First-principles data

Mg2SnGeO6 (R3) by LDA → calculated energy gap 3.4 eV
SnGeSi14 (P-42m) by HSE06 → calculated energy gap 0.8 eV